Formula & Space group & Case & Theory & Remark & Result \\
\hline
rutile GeO2 & P42/mnm & F on O's site & r²SCAN with HSE06 band edges & a further charge may be stable; this method missed its lab check & highest stable charge 1 e; lowest stable charge 0.00 e \\
tetragonal perovskite lead titanate & - & point defect Cuᵢ & DD-RSH-CAM & a lower state may be missing; a further charge may be stable; this method missed its lab check & highest stable charge 2 e; lowest stable charge 0.00 e \\
ordered In₀.₁₂₅Al₀.₈₇₅N & Cm & point defect Y_Al, an ordered alloy, on the 2a site with 4 N neighbours at a mean 1.91 Å & r²SCAN with HSE06 band edges & a further charge may be stable & highest stable charge 1 e; lowest stable charge 0.00 e \\
zinc blende Ge₀.₅Si₀.₅ & - & point defect Li_Ge & DD-RSH-CAM & a charge may not be stable; a further charge may be stable & highest stable charge 1 e; lowest stable charge -2 e \\
3C-SiC & F-43m & K on Si's site & r²SCAN with HSE06 band edges & - & highest stable charge 1 e; lowest stable charge -1 e \\
2H-molybdenum diselenide & P6₃/mmc & point defect Fᵢ & DD-RSH-CAM & a lower state may be missing; a charge may not be stable; a further charge may be stable; this method missed its lab check & highest stable charge 1 e; lowest stable charge -1 e \\
hexagonal cadmium selenide & - & point defect Crᵢ & r²SCAN+rVV10 with HSE06 band edges & a lower state may be missing; a further charge may be stable & highest stable charge 2 e; lowest stable charge 0.00 e \\
B-tantalum pentoxide & - & point defect Cd_Ta & DD-RSH-CAM & a further charge may be stable & highest stable charge 3 e; lowest stable charge -3 e \\
wurtzite CdS & P63mc & Mo on Cd's site & r²SCAN+rVV10 with HSE06 band edges & a further charge may be stable & highest stable charge 2 e; lowest stable charge 0.00 e \\
polar orthorhombic zirconia & - & point defect Ta_Zr & HSE06 & this method missed its lab check & highest stable charge 1 e; lowest stable charge -1 e \\
hexagonal La2O3 & P-3m1 & Ce on La's site & r²SCAN with HSE06 band edges & a further charge may be stable; not checked against measurements & highest stable charge 1 e; lowest stable charge -1 e \\
zinc blende indium arsenide & F-43m & point defect Ba_In & HSE06 & this method missed its lab check & highest stable charge 1 e; lowest stable charge 0.00 e \\
diamond-cubic germanium & - & point defect Mgᵢ & DD-RSH-CAM & a lower state may be missing; a further charge may be stable; this method missed its lab check & highest stable charge 2 e; lowest stable charge 0.00 e \\
YAG (YAG) & Ia-3d & point defect Zr_Al, on the 16a site with 6 O neighbours at a mean 1.92 Å & r²SCAN with HSE06 band edges & a further charge may be stable; this method missed its lab check & highest stable charge 1 e; lowest stable charge 0.00 e \\
diamond cubic Si & Fd-3m & interstitial Ta & HSE06 & a lower state may be missing; this method missed its lab check & highest stable charge 2 e; lowest stable charge -1 e \\
ScAl7N8 & Cm & P on N's site, an ordered alloy, on the 2a site with 4 Al neighbours at a mean 1.94 Å & r²SCAN with HSE06 band edges & a further charge may be stable & highest stable charge 6 e; lowest stable charge 0.00 e \\
beta-silicon nitride & - & point defect O_N, on the 2c site with 3 Si neighbours at a mean 1.73 Å & r²SCAN with HSE06 band edges & this method missed its lab check & highest stable charge 1 e; lowest stable charge -1 e \\
sphalerite zinc telluride & - & point defect P_Te & HSE06 & not checked against measurements & highest stable charge 0.00 e; lowest stable charge -1 e \\
orthorhombic germanium selenide & - & point defect As_Se & DD-RSH-CAM & this method missed its lab check & highest stable charge 0.00 e; lowest stable charge -1 e \\
B20 ruthenium monosilicide & - & point defect Cuᵢ & HSE06 & a lower state may be missing; a further charge may be stable; this method missed its lab check & highest stable charge 1 e; lowest stable charge 0.00 e \\
cubic BAs & F-43m & Mo on B's site & DD-RSH-CAM & - & highest stable charge 1 e; lowest stable charge -1 e \\
rhombohedral lithium niobate & R3c & point defect H_O & HSE06 & a further charge may be stable; this method missed its lab check & highest stable charge 3 e; lowest stable charge 0.00 e \\
rutile magnesium fluoride & P4₂/mnm & point defect Mo_Mg & HSE06 & a further charge may be stable; the carriers may be the host's own; a charge may not be stable & highest stable charge 3 e \\
iodine ad-atom on a single freestanding sheet of 2H-phase WSe₂ & - & - & dielectric-dependent range-separated hybrid r²SCAN & - & highest stable charge 0.00 e; lowest stable charge -1 e \\